Relaxed structures from a DFT study of Cu substituting for Ni at the Σ5 (210)[001] symmetric tilt grain boundary in fluorite NiSi2

They can include metastable forms and reference structures, such as a clean host or a free molecule. Learned potentials proposed many of the starting structures, and made any amorphous part.

A periodic cell (CuNi83Si168), relaxed in r2SCAN with the first 42 atoms held:
252
Lattice="10.7722 0 0 5.3861 12.0437 0 0 0 25.7388" pbc="T T T"
Si 12.147 4.046 0.102
Si 4.014 4.057 0.12
Ni 2.696 5.966 0.09
Si 9.455 10.068 0.102
Si 12.093 10.079 0.12
Ni 10.775 11.988 0.09
Si 9.263 4.115 0.163
Si 6.57 10.136 0.163
Si 6.797 3.93 0.279
Si 14.876 9.952 0.279
Ni 10.621 0.058 0.409
Ni 7.928 6.08 0.409
Si 1.195 1.73 1.262
Si 4.316 1.717 1.298
Si 9.155 1.817 1.287
Si 12.395 7.739 1.298
Si 6.462 7.84 1.287
Si 9.274 7.751 1.262
Ni 6.696 1.787 1.36
Ni 4.003 7.809 1.36
Ni 10.716 3.628 1.915
Ni 8.023 9.65 1.915
Ni 5.268 3.761 1.99
Ni 13.347 9.783 1.99
Si 3.988 5.501 23.761
Si 6.817 5.533 23.784
Si 9.336 5.643 23.813
Si 12.13 5.596 23.805
Si 12.068 11.523 23.761
Si 9.437 11.618 23.805
Si 14.896 11.555 23.784
Si 6.643 11.665 23.813
Ni 5.478 3.757 24.126
Ni 10.667 3.772 24.136
Ni 7.974 9.794 24.136
Ni 13.557 9.779 24.126
Si 9.615 1.795 24.716
Si 6.922 7.817 24.716
Si 6.573 1.77 24.83
Si 3.88 7.792 24.83
Si 2.765 2.062 25.245
Si 10.844 8.084 25.245
Si 12.138 5.444 2.305
Si 3.983 5.641 2.289
Si 9.445 11.466 2.306
Si 12.062 11.663 2.29
Si 6.719 5.473 2.423
Si 9.37 5.472 2.358
Si 6.678 11.494 2.357
Si 14.799 11.495 2.423
Ni 2.699 1.209 3.013
Ni 10.778 7.231 3.011
Ni 8.151 1.217 3.221
Ni 5.457 7.239 3.22
Si 6.714 2.992 3.596
Si 12.111 3.007 3.646
Si 9.418 9.03 3.646
Si 14.793 9.015 3.597
Si 4.008 3.028 3.691
Si 9.451 3.016 3.735
Si 6.757 9.038 3.734
Si 12.086 9.05 3.69
Ni 2.654 4.866 4.142
Ni 10.734 10.888 4.143
Ni 8.1 4.839 4.197
Ni 5.409 10.862 4.197
Si 1.384 0.586 4.834
Si 4.023 0.607 4.83
Si 9.46 6.608 4.832
Si 12.1 6.629 4.828
Si 6.727 0.578 4.874
Si 9.462 0.576 4.902
Si 4.032 6.601 4.872
Si 6.767 6.598 4.901
Ni 5.377 2.381 5.483
Ni 10.833 2.378 5.502
Ni 8.139 8.402 5.499
Ni 13.453 8.403 5.483
Si 4.024 4.215 5.982
Si 6.741 4.184 5.994
Si 9.45 4.198 6.006
Si 12.146 4.222 5.996
Si 6.758 10.222 6.007
Si 9.454 10.243 5.998
Si 12.103 10.238 5.985
Si 14.82 10.205 5.992
Ni 10.789 5.991 6.634
Ni 8.101 12.013 6.64
Ni 5.383 5.962 6.668
Ni 13.466 11.982 6.67
Si 9.443 1.729 7.25
Si 6.747 7.752 7.244
Si 1.375 1.75 7.268
Si 6.738 1.749 7.273
Si 4.064 1.765 7.288
Si 4.039 7.772 7.274
Si 9.454 7.776 7.266
Si 12.136 7.788 7.287
Ni 2.708 3.597 7.768
Ni 8.107 3.566 7.755
Ni 5.41 9.587 7.753
Ni 10.786 9.62 7.771
Si 9.451 5.358 8.424
Si 12.128 5.378 8.426
Si 6.755 11.377 8.423
Si 9.434 11.398 8.44
Si 4.073 5.345 8.494
Si 6.734 5.32 8.459
Si 14.809 11.339 8.469
Si 12.156 11.363 8.496
Ni 10.779 1.088 9.039
Ni 8.086 7.116 9.029
Ni 5.414 1.115 9.079
Ni 13.48 7.138 9.078
Si 9.462 2.924 9.538
Si 1.341 2.956 9.544
Si 6.755 8.938 9.538
Si 6.79 2.93 9.643
Si 4.05 2.967 9.625
Si 4.074 8.956 9.631
Si 9.413 8.984 9.553
Si 12.113 8.991 9.64
Ni 10.789 4.754 10.228
Ni 8.081 10.769 10.238
Ni 5.431 4.707 10.255
Ni 13.499 10.731 10.267
Si 6.736 0.433 10.934
Si 1.273 0.482 10.913
Si 4.099 0.512 10.886
Si 4.023 6.434 10.937
Si 6.818 6.401 10.945
Si 9.338 6.505 10.912
Si 12.168 6.546 10.892
Si 9.525 0.36 10.968
Ni 2.624 2.258 11.242
Ni 8.217 2.254 11.279
Ni 5.475 8.259 11.258
Ni 10.672 8.283 11.258
Si 6.535 10.224 11.833
Si 9.292 4.228 11.869
Si 12.307 4.234 11.899
Si 9.574 10.274 11.959
Si 5.364 3.937 12.346
Si 13.376 9.967 12.373
Ni 5.375 0.063 12.956
Si 9.613 1.905 13.046
Si 4.064 1.971 12.989
Si 6.711 1.968 12.966
Ni 13.457 6.065 12.998
Si 6.863 7.947 13.032
Si 4.006 7.994 12.97
Si 12.131 7.976 12.995
Si 1.277 2.047 13.101
Si 9.358 8.122 13.148
Ni 5.545 11.934 13.214
Ni 8.183 6.012 13.257
Si 3.847 4.303 14.145
Si 6.872 4.303 14.135
Si 7.016 10.216 14.144
Si 14.95 10.309 14.124
Si 9.52 4.241 14.201
Cu 12.149 4.261 14.22
Ni 9.449 10.266 14.222
Si 11.833 10.339 14.159
Ni 2.779 2.298 14.844
Ni 8.122 2.388 14.787
Ni 5.423 8.421 14.792
Ni 10.873 8.309 14.864
Si 4.082 0.398 15.149
Si 9.484 0.544 15.216
Si 6.699 0.578 15.177
Si 12.163 6.476 15.2
Si 4.016 6.593 15.179
Si 6.77 6.589 15.236
Si 1.347 0.553 15.268
Si 9.43 6.59 15.287
Ni 5.392 4.809 15.888
Ni 13.452 10.842 15.88
Ni 10.706 4.806 16.049
Ni 7.997 10.841 16.084
Si 1.355 3.011 16.506
Si 6.736 3.007 16.527
Si 14.812 9.045 16.522
Si 9.433 9.07 16.474
Si 4.057 2.998 16.555
Si 9.405 3.002 16.603
Si 6.704 9.033 16.602
Si 12.15 9.021 16.563
Ni 5.407 1.159 17.01
Ni 13.505 7.181 17.022
Ni 10.745 1.174 17.064
Ni 8.06 7.208 17.064
Si 4.056 5.413 17.701
Si 6.703 5.436 17.708
Si 12.121 5.439 17.735
Si 12.13 11.444 17.699
Si 9.425 11.466 17.743
Si 14.771 11.454 17.706
Si 9.397 5.446 17.762
Si 6.694 11.466 17.775
Ni 2.698 3.64 18.359
Ni 8.029 3.643 18.368
Ni 5.326 9.663 18.373
Ni 10.783 9.664 18.353
Si 1.335 1.831 18.87
Si 4.051 1.807 18.857
Si 6.702 1.801 18.865
Si 9.401 1.818 18.879
Si 4.014 7.821 18.874
Si 6.708 7.843 18.877
Si 12.133 7.83 18.859
Si 9.417 7.861 18.864
Ni 8.056 0.031 19.508
Ni 2.694 0.059 19.542
Ni 5.368 6.05 19.508
Ni 10.775 6.079 19.531
Si 6.708 4.266 20.137
Si 9.413 4.29 20.118
Si 6.717 10.312 20.119
Si 9.425 10.293 20.147
Si 14.781 10.289 20.139
Si 4.019 4.254 20.162
Si 12.117 4.271 20.151
Si 12.098 10.276 20.161
Ni 5.374 2.422 20.639
Ni 10.747 2.451 20.626
Ni 13.451 8.444 20.643
Ni 8.053 8.475 20.625
Si 6.725 0.644 21.31
Si 1.348 0.7 21.338
Si 9.399 0.662 21.298
Si 4.034 6.665 21.308
Si 6.708 6.683 21.298
Si 9.428 6.722 21.331
Si 4.006 0.677 21.368
Si 12.084 6.697 21.365
Ni 8.074 4.927 21.901
Ni 5.377 10.948 21.901
Ni 10.755 10.925 21.95
Ni 2.677 4.904 21.951
Si 6.744 3.058 22.425
Si 9.396 3.098 22.41
Si 6.703 9.12 22.41
Si 14.822 9.079 22.427
Si 4.041 3.051 22.509
Si 12.079 3.087 22.509
Si 9.385 9.108 22.508
Si 12.119 9.073 22.51
Ni 2.655 1.31 23.136
Ni 8.069 1.269 23.111
Ni 5.377 7.29 23.11
Ni 10.733 7.331 23.133

A periodic cell (CuNi83Si168), relaxed in r2SCAN with the first 42 atoms held:
252
Lattice="10.7722 0 0 5.3861 12.0437 0 0 0 25.7388" pbc="T T T"
Si 12.147 4.046 0.102
Si 4.014 4.057 0.12
Ni 2.696 5.966 0.09
Si 9.455 10.068 0.102
Si 12.093 10.079 0.12
Ni 10.775 11.988 0.09
Si 9.263 4.115 0.163
Si 6.57 10.136 0.163
Si 6.797 3.93 0.279
Si 14.876 9.952 0.279
Ni 10.621 0.058 0.409
Ni 7.928 6.08 0.409
Si 1.195 1.73 1.262
Si 4.316 1.717 1.298
Si 9.155 1.817 1.287
Si 12.395 7.739 1.298
Si 6.462 7.84 1.287
Si 9.274 7.751 1.262
Ni 6.696 1.787 1.36
Ni 4.003 7.809 1.36
Ni 10.716 3.628 1.915
Ni 8.023 9.65 1.915
Ni 5.268 3.761 1.99
Ni 13.347 9.783 1.99
Si 3.988 5.501 23.761
Si 6.817 5.533 23.784
Si 9.336 5.643 23.813
Si 12.13 5.596 23.805
Si 12.068 11.523 23.761
Si 9.437 11.618 23.805
Si 14.896 11.555 23.784
Si 6.643 11.665 23.813
Ni 5.478 3.757 24.126
Ni 10.667 3.772 24.136
Ni 7.974 9.794 24.136
Ni 13.557 9.779 24.126
Si 9.615 1.795 24.716
Si 6.922 7.817 24.716
Si 6.573 1.77 24.83
Si 3.88 7.792 24.83
Si 2.765 2.062 25.245
Si 10.844 8.084 25.245
Si 12.137 5.444 2.304
Si 3.982 5.641 2.287
Si 9.445 11.465 2.305
Si 12.061 11.662 2.289
Si 6.718 5.474 2.422
Si 9.37 5.472 2.357
Si 6.677 11.493 2.358
Si 14.798 11.495 2.422
Ni 2.699 1.208 3.011
Ni 10.779 7.23 3.012
Ni 8.15 1.216 3.219
Ni 5.455 7.239 3.22
Si 6.714 2.992 3.594
Si 12.111 3.007 3.643
Si 9.419 9.03 3.642
Si 14.791 9.014 3.597
Si 4.007 3.027 3.689
Si 9.449 3.016 3.731
Si 6.756 9.039 3.731
Si 12.087 9.049 3.691
Ni 2.654 4.866 4.139
Ni 10.733 10.886 4.142
Ni 8.099 4.84 4.195
Ni 5.405 10.861 4.197
Si 1.382 0.585 4.83
Si 4.022 0.605 4.828
Si 9.461 6.608 4.832
Si 12.1 6.628 4.828
Si 6.725 0.577 4.871
Si 9.459 0.575 4.899
Si 4.03 6.6 4.871
Si 6.766 6.598 4.899
Ni 5.377 2.38 5.479
Ni 10.831 2.379 5.493
Ni 8.139 8.402 5.491
Ni 13.452 8.402 5.485
Si 4.025 4.214 5.977
Si 6.738 4.184 5.989
Si 9.449 4.198 6.002
Si 12.146 4.221 5.994
Si 6.756 10.219 6.005
Si 9.454 10.241 5.997
Si 12.1 10.235 5.985
Si 14.818 10.204 5.993
Ni 10.791 5.989 6.637
Ni 8.098 12.009 6.634
Ni 5.38 5.962 6.667
Ni 13.459 11.982 6.667
Si 9.437 1.73 7.235
Si 6.745 7.755 7.233
Si 6.729 1.748 7.274
Si 1.377 1.752 7.257
Si 4.06 1.763 7.283
Si 4.037 7.77 7.276
Si 9.454 7.778 7.257
Si 12.136 7.788 7.291
Ni 2.713 3.594 7.759
Ni 8.102 3.565 7.751
Ni 5.412 9.584 7.756
Ni 10.784 9.618 7.774
Si 9.45 5.353 8.419
Si 12.135 5.372 8.426
Si 6.758 11.377 8.421
Si 9.428 11.396 8.436
Si 4.069 5.343 8.493
Si 6.727 5.315 8.455
Si 14.805 11.335 8.456
Si 12.147 11.366 8.496
Ni 10.776 1.091 9.013
Ni 8.084 7.115 9.007
Ni 5.396 1.117 9.078
Ni 13.479 7.136 9.084
Si 9.456 2.915 9.524
Si 1.345 2.952 9.537
Si 6.762 8.941 9.542
Si 6.77 2.933 9.634
Si 4.033 2.97 9.636
Si 4.072 8.955 9.632
Si 9.409 8.981 9.555
Si 12.107 8.986 9.646
Ni 10.804 4.737 10.218
Ni 8.085 10.771 10.238
Ni 5.422 4.712 10.26
Ni 13.498 10.727 10.261
Si 6.719 0.421 10.929
Si 9.513 0.371 10.915
Si 1.261 0.487 10.893
Si 4.086 0.522 10.889
Si 4.028 6.446 10.941
Si 6.798 6.438 10.888
Si 9.349 6.488 10.866
Si 12.164 6.539 10.896
Ni 8.188 2.235 11.255
Ni 2.591 2.26 11.256
Ni 5.477 8.286 11.27
Ni 10.661 8.275 11.265
Si 9.307 4.162 11.821
Si 6.519 10.268 11.847
Si 12.278 4.248 11.964
Si 9.597 10.294 11.956
Si 5.319 3.953 12.37
Si 13.389 9.982 12.376
Ni 5.396 0.069 12.961
Si 9.579 1.862 13.026
Si 4.062 1.966 12.985
Si 6.715 1.975 12.968
Ni 13.463 6.074 12.966
Si 4.002 8 12.976
Si 6.897 7.973 13.03
Si 12.14 7.985 12.991
Si 1.29 2.087 13.158
Cu 8.223 5.891 13.167
Si 9.336 8.171 13.16
Ni 5.55 11.991 13.32
Si 9.776 4.129 14.137
Si 14.96 10.315 14.133
Ni 12.169 4.225 14.235
Si 3.776 4.304 14.167
Si 6.85 4.256 14.168
Si 7.022 10.243 14.155
Ni 9.47 10.286 14.227
Si 11.842 10.329 14.168
Ni 8.149 2.392 14.788
Ni 5.444 8.422 14.786
Ni 2.824 2.264 14.865
Ni 10.881 8.286 14.858
Si 4.104 0.389 15.168
Si 9.483 0.544 15.243
Si 6.719 0.579 15.178
Si 12.176 6.406 15.158
Si 4.019 6.602 15.177
Si 6.771 6.574 15.247
Si 1.373 0.552 15.31
Si 9.443 6.568 15.302
Ni 5.371 4.811 15.898
Ni 13.456 10.833 15.886
Ni 10.704 4.803 16.088
Ni 8.018 10.826 16.099
Si 1.372 3.026 16.472
Si 6.747 3.012 16.525
Si 4.047 9.037 16.517
Si 9.448 9.051 16.476
Si 4.072 2.991 16.575
Si 9.406 3.003 16.613
Si 6.713 9.029 16.607
Si 12.146 9.015 16.562
Ni 5.432 1.157 17.018
Ni 13.502 7.179 17.012
Ni 10.756 1.18 17.076
Ni 8.06 7.2 17.073
Si 4.05 5.414 17.709
Si 6.699 5.432 17.714
Si 12.127 5.442 17.746
Si 12.138 11.434 17.704
Si 14.778 11.453 17.707
Si 9.393 5.439 17.775
Si 6.702 11.463 17.777
Si 9.441 11.465 17.751
Ni 2.701 3.637 18.362
Ni 8.022 3.637 18.377
Ni 5.328 9.66 18.372
Ni 10.786 9.659 18.359
Si 1.34 1.834 18.874
Si 4.058 1.804 18.86
Si 6.709 1.796 18.877
Si 9.404 1.818 18.883
Si 4.012 7.82 18.87
Si 6.708 7.841 18.881
Si 12.137 7.825 18.857
Si 9.42 7.858 18.87
Ni 8.063 0.026 19.512
Ni 2.699 0.057 19.543
Ni 5.366 6.05 19.512
Ni 10.776 6.079 19.54
Si 6.704 4.265 20.142
Si 9.413 4.288 20.121
Si 6.72 10.31 20.119
Si 9.428 10.29 20.149
Si 14.785 10.285 20.141
Si 4.02 4.252 20.164
Si 12.117 4.269 20.151
Si 12.102 10.273 20.164
Ni 5.373 2.42 20.645
Ni 10.746 2.451 20.632
Ni 13.453 8.44 20.644
Ni 8.054 8.473 20.628
Si 6.728 0.642 21.31
Si 1.35 0.7 21.336
Si 9.402 0.66 21.3
Si 4.034 6.664 21.311
Si 6.708 6.683 21.299
Si 9.428 6.722 21.335
Si 4.007 0.675 21.372
Si 12.085 6.696 21.369
Ni 8.073 4.926 21.902
Ni 5.381 10.947 21.902
Ni 2.677 4.902 21.951
Ni 10.757 10.924 21.951
Si 6.745 3.057 22.428
Si 9.395 3.098 22.412
Si 6.703 9.119 22.411
Si 14.823 9.079 22.427
Si 4.041 3.05 22.512
Si 12.079 3.086 22.51
Si 9.386 9.108 22.509
Si 12.121 9.071 22.511
Ni 2.654 1.309 23.137
Ni 8.07 1.268 23.112
Ni 5.377 7.29 23.112
Ni 10.733 7.331 23.136

A periodic cell (CuNi83Si168), relaxed in r2SCAN with the first 42 atoms held:
252
Lattice="10.7722 0 0 5.3861 12.0437 0 0 0 25.7388" pbc="T T T"
Si 12.147 4.046 0.102
Si 4.014 4.057 0.12
Ni 2.696 5.966 0.09
Si 9.455 10.068 0.102
Si 12.093 10.079 0.12
Ni 10.775 11.988 0.09
Si 9.263 4.115 0.163
Si 6.57 10.136 0.163
Si 6.797 3.93 0.279
Si 14.876 9.952 0.279
Ni 10.621 0.058 0.409
Ni 7.928 6.08 0.409
Si 1.195 1.73 1.262
Si 4.316 1.717 1.298
Si 9.155 1.817 1.287
Si 12.395 7.739 1.298
Si 6.462 7.84 1.287
Si 9.274 7.751 1.262
Ni 6.696 1.787 1.36
Ni 4.003 7.809 1.36
Ni 10.716 3.628 1.915
Ni 8.023 9.65 1.915
Ni 5.268 3.761 1.99
Ni 13.347 9.783 1.99
Si 3.988 5.501 23.761
Si 6.817 5.533 23.784
Si 9.336 5.643 23.813
Si 12.13 5.596 23.805
Si 12.068 11.523 23.761
Si 9.437 11.618 23.805
Si 14.896 11.555 23.784
Si 6.643 11.665 23.813
Ni 5.478 3.757 24.126
Ni 10.667 3.772 24.136
Ni 7.974 9.794 24.136
Ni 13.557 9.779 24.126
Si 9.615 1.795 24.716
Si 6.922 7.817 24.716
Si 6.573 1.77 24.83
Si 3.88 7.792 24.83
Si 2.765 2.062 25.245
Si 10.844 8.084 25.245
Si 12.136 5.445 2.304
Si 3.982 5.641 2.289
Si 9.443 11.467 2.305
Si 12.061 11.662 2.289
Si 6.718 5.474 2.421
Si 9.37 5.472 2.357
Si 6.676 11.494 2.357
Si 14.797 11.495 2.422
Ni 2.696 1.209 3.012
Ni 10.776 7.231 3.011
Ni 8.149 1.217 3.22
Ni 5.456 7.24 3.22
Si 6.711 2.992 3.596
Si 12.109 3.008 3.645
Si 9.416 9.03 3.646
Si 14.792 9.016 3.594
Si 4.003 3.029 3.688
Si 9.448 3.017 3.732
Si 6.756 9.039 3.734
Si 12.083 9.052 3.687
Ni 2.651 4.868 4.141
Ni 10.731 10.889 4.142
Ni 8.098 4.84 4.194
Ni 5.405 10.862 4.198
Si 1.379 0.587 4.833
Si 4.017 0.606 4.829
Si 9.458 6.609 4.831
Si 12.097 6.63 4.827
Si 6.722 0.58 4.872
Si 9.458 0.577 4.901
Si 4.029 6.603 4.87
Si 6.766 6.599 4.901
Ni 5.368 2.381 5.48
Ni 10.828 2.38 5.498
Ni 8.136 8.401 5.5
Ni 13.451 8.407 5.475
Si 4.02 4.216 5.981
Si 6.733 4.184 5.987
Si 9.444 4.199 6.004
Si 12.142 4.223 5.995
Si 6.754 10.221 6.007
Si 9.449 10.245 5.996
Si 12.099 10.239 5.982
Si 14.815 10.207 5.992
Ni 10.785 5.992 6.636
Ni 8.094 12.013 6.638
Ni 5.381 5.963 6.667
Ni 13.458 11.985 6.668
Si 9.435 1.732 7.242
Si 6.743 7.755 7.245
Si 6.723 1.749 7.272
Si 1.371 1.754 7.264
Si 4.055 1.766 7.287
Si 4.037 7.777 7.263
Si 9.448 7.777 7.269
Si 12.13 7.794 7.276
Ni 8.091 3.564 7.746
Ni 2.703 3.597 7.767
Ni 5.407 9.59 7.756
Ni 10.78 9.623 7.768
Si 9.43 5.359 8.412
Si 12.119 5.374 8.426
Si 6.753 11.382 8.427
Si 9.427 11.4 8.436
Si 4.069 5.341 8.487
Si 6.725 5.318 8.462
Si 14.806 11.344 8.459
Si 12.148 11.368 8.496
Ni 10.776 1.096 9.029
Ni 8.076 7.118 9.034
Ni 5.398 1.116 9.079
Ni 13.475 7.144 9.059
Si 9.436 2.914 9.528
Si 1.331 2.964 9.547
Si 6.76 8.951 9.539
Si 6.766 2.932 9.636
Si 4.03 2.968 9.638
Si 4.078 8.959 9.634
Si 9.407 8.99 9.551
Si 12.111 8.998 9.632
Ni 10.749 4.745 10.212
Ni 8.086 10.777 10.239
Ni 5.418 4.708 10.264
Ni 13.504 10.733 10.26
Si 12.133 6.543 10.84
Si 6.718 0.421 10.936
Si 9.509 0.381 10.938
Si 1.255 0.48 10.916
Si 4.086 0.521 10.893
Si 6.815 6.396 10.949
Si 4.054 6.481 10.874
Si 9.334 6.509 10.918
Ni 10.67 8.291 11.25
Ni 8.178 2.243 11.265
Ni 2.588 2.259 11.254
Ni 5.495 8.278 11.269
Si 9.234 4.213 11.842
Si 12.171 4.203 11.94
Si 6.545 10.247 11.85
Si 9.579 10.276 11.963
Si 5.289 3.962 12.383
Si 13.398 9.991 12.37
Cu 2.687 6 12.905
Ni 5.385 0.059 12.962
Si 9.591 1.907 13.029
Si 4.058 1.959 12.991
Si 6.702 1.981 12.97
Si 6.906 7.923 13.032
Si 4.016 8.007 12.983
Si 12.144 8.008 12.98
Si 9.358 8.11 13.147
Si 1.288 2.071 13.156
Ni 8.243 5.943 13.248
Ni 5.544 11.985 13.275
Si 9.721 4.196 14.147
Si 6.889 4.287 14.125
Si 14.971 10.314 14.131
Ni 12.177 4.249 14.227
Si 3.785 4.281 14.225
Si 7.025 10.223 14.151
Ni 9.471 10.255 14.231
Si 11.844 10.329 14.166
Ni 8.141 2.391 14.783
Ni 5.462 8.417 14.789
Ni 2.809 2.255 14.866
Ni 10.895 8.275 14.856
Si 4.103 0.377 15.162
Si 9.483 0.545 15.227
Si 6.719 0.576 15.175
Si 12.164 6.401 15.217
Si 4.059 6.602 15.234
Si 6.803 6.564 15.224
Si 1.362 0.538 15.296
Si 9.444 6.556 15.283
Ni 5.403 4.803 15.899
Ni 13.463 10.829 15.881
Ni 10.705 4.787 16.093
Ni 8.018 10.822 16.093
Si 1.369 3.017 16.478
Si 6.755 3.005 16.523
Si 4.057 9.036 16.518
Si 9.453 9.046 16.468
Si 4.079 2.984 16.57
Si 9.404 2.994 16.608
Si 6.722 9.023 16.61
Si 12.154 9.012 16.563
Ni 5.432 1.15 17.014
Ni 13.511 7.18 17.032
Ni 10.753 1.169 17.069
Ni 8.07 7.195 17.064
Si 4.065 5.409 17.71
Si 6.713 5.428 17.716
Si 12.132 5.436 17.75
Si 12.142 11.431 17.7
Si 14.779 11.448 17.706
Si 9.44 11.459 17.747
Si 9.397 5.434 17.776
Si 6.704 11.459 17.775
Ni 2.71 3.633 18.358
Ni 8.029 3.632 18.379
Ni 5.333 9.656 18.372
Ni 10.789 9.656 18.355
Si 1.341 1.83 18.867
Si 4.062 1.798 18.859
Si 6.71 1.793 18.873
Si 9.408 1.812 18.881
Si 4.019 7.82 18.883
Si 6.717 7.835 18.876
Si 12.139 7.825 18.865
Si 9.423 7.854 18.865
Ni 8.064 0.022 19.51
Ni 2.7 0.055 19.541
Ni 5.373 6.047 19.512
Ni 10.78 6.075 19.54
Si 6.709 4.261 20.142
Si 9.417 4.285 20.122
Si 12.124 4.265 20.149
Si 6.723 10.308 20.119
Si 9.43 10.288 20.146
Si 14.787 10.282 20.14
Si 4.024 4.249 20.165
Si 12.102 10.271 20.163
Ni 5.376 2.416 20.645
Ni 10.751 2.448 20.629
Ni 8.058 8.471 20.626
Ni 13.454 8.441 20.65
Si 6.73 0.639 21.309
Si 1.352 0.697 21.335
Si 9.404 0.659 21.299
Si 4.037 6.663 21.311
Si 6.712 6.681 21.3
Si 9.431 6.719 21.334
Si 4.008 0.673 21.371
Si 12.087 6.696 21.37
Ni 8.075 4.925 21.903
Ni 5.382 10.946 21.901
Ni 2.679 4.901 21.951
Ni 10.757 10.923 21.95
Si 6.745 3.056 22.428
Si 9.399 3.096 22.411
Si 6.706 9.117 22.41
Si 14.825 9.079 22.429
Si 4.043 3.048 22.511
Si 12.08 3.085 22.51
Si 9.386 9.107 22.509
Si 12.121 9.071 22.512
Ni 2.655 1.309 23.137
Ni 8.071 1.267 23.111
Ni 5.378 7.29 23.111
Ni 10.734 7.331 23.136
